{"formula": "the second transition state in the aqueous cleavage of the Si-N bond of Si(NH2)3-NH2 (a cluster model of silicon nitride) by OH⁻", "case": "3 further explicit waters, etchant at 1 mol/L, associative path; at this point: H transfer", "xc": "B3LYP-D4/C-PCM", "Si-N distance (bond to the leaving group) [Å]": 1.924, "magnitude of the imaginary frequency [cm-1]": 957}
{"formula": "fifth transition state in the aqueous cleavage of the Si-N bond of Si(NHSiH3)2(OH)-NHSiH3 (a cluster model of silicon nitride) by water (helped by H3PO4)", "case": "3 further explicit waters, etchant at 1 mol/L, associative path; at this point: Si-O breaks", "xc": "B3LYP-D4/C-PCM", "remark": "the vibrations don't confirm a saddle", "Si-N distance (bond to the leaving group) [Å]": 1.973, "magnitude of the imaginary frequency [cm-1]": 30}
{"formula": "second intermediate in the aqueous cleavage of the Si-N bond of Si(CH3)2(NH2)-NHSiH3 (a cluster model of SiCN) by water (helped by H3PO4)", "case": "3 further explicit waters, etchant at 1 mol/L, associative path; at this point: adduct", "xc": "B3LYP-D4/C-PCM", "Si-N distance (bond to the leaving group) [Å]": 2.084, "Si-O distance (new bond) [Å]": 1.673, "angle between the new bond and the bond to the leaving group [degrees]": 90}
{"formula": "second transition state in the aqueous cleavage of the Si-N bond of Si(NHSiH3)2(OH)-NHSiH3 (a cluster model of silicon nitride) by two HF", "case": "3 further explicit waters, etchant at 1 mol/L, its parts already together, associative path; at this point: Si-N breaks", "xc": "B3LYP-D4/C-PCM", "Si-N distance (bond to the leaving group) [Å]": 2.655, "magnitude of the imaginary frequency [cm-1]": 62}
{"formula": "the third transition state in the aqueous cleavage of the Si-N bond of SiF3-NHSiH3 (a cluster model of silicon nitride) by water (helped by H2SO4)", "case": "3 further explicit waters, etchant at 1 mol/L, its parts already together, associative path; at this point: Si-O forms", "xc": "B3LYP-D4/C-PCM", "Si-N distance (bond to the leaving group) [Å]": 1.912, "magnitude of the imaginary frequency [cm-1]": 56, "Si-O distance (forming bond) [Å]": 3.060, "angle between the forming bond and the bond to the leaving group [degrees]": 87}
{"formula": "gaseous Si(NMe2)2(OiPr)⁺", "case": "singlet, cation of: bis(dimethylamido)(isopropoxo)silicon", "xc": "ωB97X-D3(BJ)", "Si-N distance (center to ligand) [Å]": 1.647, "Si-O distance [Å]": 1.573, "N-Si-N angle [degrees]": 122, "smallest N-Si-O angle [degrees]": 116, "largest N-Si-O angle [degrees]": 122}
{"formula": "gaseous Si(NMe2)(OEt)⁺", "case": "doublet, cation of: (dimethylamido)(ethoxo)silicon", "xc": "ωB97X-D3(BJ)", "Si-N distance [Å]": 1.645, "Si-O distance [Å]": 1.578, "N-Si-O angle [degrees]": 118}
{"formula": "fourth intermediate in the aqueous cleavage of the Si-N bond of Si(NH2)3-NHSiH3 (a cluster model of silicon nitride) by water (helped by H3PO4)", "case": "3 further explicit waters, etchant at 1 mol/L, associative path; at this point: adduct", "xc": "B3LYP-D4/C-PCM", "Si-N distance (bond to the leaving group) [Å]": 1.854, "Si-O distance (new bond) [Å]": 1.637, "angle between the new bond and the bond to the leaving group [degrees]": 110}
{"formula": "eighth transition state in the aqueous cleavage of the Si-N bond of Si(NH2)2F-NHSiH3 (a cluster model of silicon nitride) by F⁻", "case": "6 further explicit waters, etchant at 1 mol/L, associative path; at this point: H transfer", "xc": "B3LYP-D4/C-PCM", "Si-N distance (bond to the leaving group) [Å]": 2.042, "magnitude of the imaginary frequency [cm-1]": 1010}
{"formula": "fourth transition state in the aqueous cleavage of the Si-N bond of Si(NHSiH3)(NH2)2-NH2 (a cluster model of silicon nitride) by water", "case": "3 further explicit waters, in pure water, associative path; at this point: Si-N breaks", "xc": "B3LYP-D4/C-PCM", "Si-N distance (bond to the leaving group) [Å]": 2.696, "magnitude of the imaginary frequency [cm-1]": 94}
{"formula": "the first intermediate in the aqueous cleavage of the Si-N bond of Si(NH2)3-NHSiH3 (a cluster model of silicon nitride) by H2SO4", "case": "3 further explicit waters, etchant at 1 mol/L, its parts already together, associative path; at this point: adduct", "xc": "B3LYP-D4/C-PCM", "Si-N distance (bond to the leaving group) [Å]": 1.707, "Si-O distance (new bond) [Å]": 1.908, "angle between the new bond and the bond to the leaving group [degrees]": 89}
{"formula": "first-formed intermediate in the aqueous reaction of HF2⁻ with the SiCN model cluster Si(CH3)(NH2)2-NHSiH3 that breaks the silicon–nitrogen bond", "case": "3 further explicit waters, etchant at 1 mol/L, associative path; at this point: adduct", "xc": "B3LYP-D4/C-PCM", "Si-N distance (bond to the leaving group) [Å]": 1.744, "Si-F distance (new bond) [Å]": 1.747, "angle between the new bond and the bond to the leaving group [degrees]": 90}
{"formula": "reactant complex of the gas-phase reaction Si(CH3)3(N(CH3)2) + Si(OH)2(OSiH3)2 → Si(CH3)3(OSi(OH)(OSiH3)2) + HN(CH3)2", "case": "singlet; second reactant: a molecular model of a geminal silanol; surface modeled: silica", "xc": "ωB97X-D3(BJ)", "Si-N distance (bond that the reaction breaks) [Å]": 1.77, "Si-N Mayer bond order (bond that the reaction breaks)": 0.92, "H-O distance (bond that the reaction breaks) [Å]": 1.00, "H-O Mayer bond order (bond that the reaction breaks)": 0.86, "Si-O distance (bond that the reaction forms) [Å]": 3.70, "Si-O Mayer bond order (bond that the reaction forms)": 0.00}
{"formula": "first intermediate in the aqueous cleavage of the Si-N bond of Si(OPO(OH)2)(OH)2-NHSiH3 (a cluster model of nitride in phosphoric acid) by water (helped by H3PO4)", "case": "3 further explicit waters, etchant at 1 mol/L, associative path; at this point: adduct", "xc": "B3LYP-D4/C-PCM", "Si-N distance (bond to the leaving group) [Å]": 1.972}
{"formula": "the fourth transition state in the aqueous cleavage of the Si-N bond of Si(NHSiH3)(NH2)2-NH2 (a cluster model of silicon nitride) by HF with H3O⁺", "case": "3 further explicit waters, etchant at 1 mol/L, its parts already together, associative path; at this point: Si-F forms", "xc": "B3LYP-D4/C-PCM", "Si-N distance (bond to the leaving group) [Å]": 1.948, "magnitude of the imaginary frequency [cm-1]": 121, "Si-F distance (forming bond) [Å]": 2.559, "angle between the forming bond and the bond to the leaving group [degrees]": 90}
{"formula": "first intermediate in the aqueous cleavage of the Si-N bond of Si(OH)-NH at a corner of the cage Si4(NH)6, whose other corners bear H (a cluster model of silicon nitride) by F⁻", "case": "3 further explicit waters, etchant at 1 mol/L, associative path; at this point: adduct", "xc": "B3LYP-D4/C-PCM", "Si-N distance (bond to the leaving group) [Å]": 1.857, "Si-F distance (new bond) [Å]": 1.845, "angle between the new bond and the bond to the leaving group [degrees]": 176}
{"formula": "first transition state in the aqueous cleavage of the Si-N bond of Si(OH)3-NH2 (a cluster model of silicon nitride) by F⁻", "case": "no further explicit waters, etchant at 1 mol/L, associative path; at this point: Si-F forms", "xc": "B3LYP-D4/C-PCM", "Si-N distance (bond to the leaving group) [Å]": 1.898, "magnitude of the imaginary frequency [cm-1]": 165, "Si-F distance (forming bond) [Å]": 2.417, "angle between the forming bond and the bond to the leaving group [degrees]": 161}
{"formula": "third intermediate in the aqueous cleavage of the Si-N bond of Si(SiH3)(NH2)2-NHSiH3 (a cluster model of silicon-rich nitride) by water", "case": "3 further explicit waters, in pure water, associative path; at this point: adduct", "xc": "B3LYP-D4/C-PCM", "Si-N distance (bond to the leaving group) [Å]": 2.107, "Si-O distance (new bond) [Å]": 1.604, "angle between the new bond and the bond to the leaving group [degrees]": 89}
{"formula": "fifth transition state in the aqueous cleavage of the Si-N bond of SiF3-N(SiH3)2 (a cluster model of silicon nitride) by HCl", "case": "3 further explicit waters, etchant at 1 mol/L, its parts already together, associative path; at this point: Si-N breaks", "xc": "B3LYP-D4/C-PCM", "Si-N distance (bond to the leaving group) [Å]": 2.692, "magnitude of the imaginary frequency [cm-1]": 80}
{"formula": "the second transition state in the aqueous cleavage of the Si-N bond of Si(OH)2F-NHSiH3 (a cluster model of silicon nitride) by acid hydrolysis with H3O⁺", "case": "3 further explicit waters, etchant at 1 mol/L, associative path; at this point: H transfer", "xc": "B3LYP-D4/C-PCM", "Si-N distance (bond to the leaving group) [Å]": 1.963, "magnitude of the imaginary frequency [cm-1]": 315}
{"formula": "first intermediate in silicon nitride etching by aqueous H3PO4, modeled as Si-N cleavage in the Si(NH2)2F-NHSiH3 cluster", "case": "no further explicit waters, etchant at 1 mol/L, associative path; at this point: adduct", "xc": "B3LYP-D4/C-PCM", "Si-N distance (bond to the leaving group) [Å]": 1.711, "Si-O distance (new bond) [Å]": 1.722, "angle between the new bond and the bond to the leaving group [degrees]": 119}
{"formula": "transition state 1 of the Si(NH2)2F-N(SiH3)2 + OH⁻ reaction in water (Si-N cleavage, silicon nitride cluster model)", "case": "3 further explicit waters, etchant at 1 mol/L, associative path; at this point: Si-O forms and H transfer", "xc": "B3LYP-D4/C-PCM", "Si-N distance (bond to the leaving group) [Å]": 1.741, "magnitude of the imaginary frequency [cm-1]": 90, "Si-O distance (forming bond) [Å]": 2.450, "angle between the forming bond and the bond to the leaving group [degrees]": 84}
{"formula": "third intermediate in the aqueous cleavage of the Si-N bond of Si(NH2)-NH at a corner of the cage Si4(NH)6, whose other corners bear H (a cluster model of silicon nitride) by F⁻", "case": "3 further explicit waters, etchant at 1 mol/L, associative path; at this point: adduct", "xc": "B3LYP-D4/C-PCM", "Si-N distance (bond to the leaving group) [Å]": 2.099, "Si-F distance (new bond) [Å]": 1.728, "angle between the new bond and the bond to the leaving group [degrees]": 175}
{"formula": "aqueous-phase Si(NHSiH3)(NH2)2-NHSiH3", "case": "prior to attack on the bond marked by the dash", "xc": "B3LYP-D4/C-PCM", "Si-N distance (bond to the leaving group) [Å]": 1.727}
{"formula": "second intermediate in the aqueous cleavage of the Si-N bond of Si(OH)3-N(SiH3)2 (a cluster model of silicon nitride) by HO2⁻ (keeping its O-O bond)", "case": "3 further explicit waters, etchant at 1 mol/L, associative path; at this point: adduct", "xc": "B3LYP-D4/C-PCM", "Si-N distance (bond to the leaving group) [Å]": 2.025}
{"formula": "fourth transition state in the aqueous cleavage of the Si-N bond of Si(OSiH3)(NH2)2-NHSiH3 (a cluster model of silicon oxynitride) by HF with H3O⁺", "case": "3 further explicit waters, etchant at 1 mol/L, its parts already together, associative path; at this point: H transfer", "xc": "B3LYP-D4/C-PCM", "Si-N distance (bond to the leaving group) [Å]": 1.806, "magnitude of the imaginary frequency [cm-1]": 371}
{"formula": "first transition state in the aqueous cleavage of the Si-N bond of Si(OSi(OH)3)(OH)2-NHSiH3 (a cluster model of nitride with silica on it) by OH⁻", "case": "3 further explicit waters, etchant at 1 mol/L, associative path; at this point: Si-O forms and H transfer", "xc": "B3LYP-D4/C-PCM", "Si-N distance (bond to the leaving group) [Å]": 1.733, "magnitude of the imaginary frequency [cm-1]": 731, "Si-O distance (forming bond) [Å]": 1.904, "angle between the forming bond and the bond to the leaving group [degrees]": 86}
{"formula": "TS3 (Si–N bond cleavage by H3PO4, Si nitride model cluster Si(NH2)3-NHSiF3, aqueous phase)", "case": "3 further explicit waters, etchant at 1 mol/L, associative path; at this point: H transfer", "xc": "B3LYP-D4/C-PCM", "Si-N distance (bond to the leaving group) [Å]": 1.919, "magnitude of the imaginary frequency [cm-1]": 477}
{"formula": "intermediate INT1 of aqueous-phase Si–N bond scission by H2PO4⁻ in the Si3N4 model cluster Si(NH2)3-N(SiH3)2", "case": "3 further explicit waters, etchant at 1 mol/L, associative path; at this point: adduct", "xc": "B3LYP-D4/C-PCM", "Si-N distance (bond to the leaving group) [Å]": 1.819, "Si-O distance (new bond) [Å]": 1.695, "angle between the new bond and the bond to the leaving group [degrees]": 91}
{"formula": "transition state 1 of the Si(NH2)F2-NHSiH3 + OH⁻ reaction in water (Si-N cleavage, silicon nitride cluster model)", "case": "3 further explicit waters, etchant at 1 mol/L, associative path; at this point: Si-O forms and H transfer", "xc": "B3LYP-D4/C-PCM", "Si-N distance (bond to the leaving group) [Å]": 1.685, "magnitude of the imaginary frequency [cm-1]": 56, "Si-O distance (forming bond) [Å]": 2.788, "angle between the forming bond and the bond to the leaving group [degrees]": 80}
{"formula": "fifth transition state in the aqueous cleavage of the Si-N bond of Si(NH2)2F-NHSiH3 (a cluster model of silicon nitride) by HF with HCl", "case": "3 further explicit waters, etchant at 1 mol/L, its parts already together, associative path; at this point: Si-N breaks", "xc": "B3LYP-D4/C-PCM", "Si-N distance (bond to the leaving group) [Å]": 3.059, "magnitude of the imaginary frequency [cm-1]": 62}
{"formula": "second transition state in the aqueous cleavage of the Si-N bond of Si(NH2)F2-NHSiH3 (a cluster model of silicon nitride) by F⁻", "case": "3 further explicit waters, etchant at 1 mol/L, associative path; at this point: 2 H transfers", "xc": "B3LYP-D4/C-PCM", "Si-N distance (bond to the leaving group) [Å]": 1.728, "magnitude of the imaginary frequency [cm-1]": 656}